Simulation summary

compound	case	method	nearest Ru neighbour distance from the Re solute [Å]	net Bader charge of the Re solute [e]	volume of the Voronoi polyhedron around the Re solute [Å^3]
Re solute at the (11-21)[1-100] symmetrical tilt grain boundary in hcp Ru	most stable solute configuration, Γ = 1/0.84 atoms/nm²	DFT-r2SCAN	2.57	0.34	13.6